Calculated properties

N12-SX run on InGa7Te3Se5 (P3m1), neutral Te-on-Se antisite defect (TeSe) (site 1 of 5), calculated in a cell of 48 atoms finished: calculated width of the largest electronic gap close to EF = 1.038 eV, calculated highest occupied to lowest unoccupied eigenvalue gap = 1.038 eV
HISS+SOC run on (001)-oriented YRuO4 surface (P2_1/c), film thickness 3.6 Å finished: calculated energy band gap = 0.00 eV
AM05 run on CsCdBr3 (P6_3/mmc), neutral Cd-site vacancy (VCd), 30-atom supercell, referenced to the pure elements (remark: doubtful: it includes the strain energy of another functional's geometry) finished: formation energy E_f = 4.24 eV
SevenNet-0 (machine-learned potential) run on MoIr7 (Fm-3m), Ni substituting for Ir (next to 10 Ir and 2 Mo), 1 in 28 finished: substitution energy E_sub = 0.16 eV